DFT results

formula	system	functional	remark	¹⁷O quadrupolar coupling constant C_Q [MHz]
low-density amorphous InGaZnO$_{4}$ (5.24 g/cm³)	O atom (bonded to 2 Ga and 1 Zn; 3.15 Å from the defect) at an O vacancy (charge +2; the missing O was bonded to 1 In and 2 Ga; nearest metals Ga at 1.9 Å, Ga at 2.2 Å, In at 2.7 Å, Ga at 3.2 Å and Zn at 3.5 Å)	HSE06 on r2SCAN geometries	such values missed their lab check; a learned potential made the glass	4.17